Computed values

Task: estimate the HSEsol result for BaC2(010) (C2/c, no. 15) (film thickness 9.4 Å).
Answer: ionization energy 4.84 eV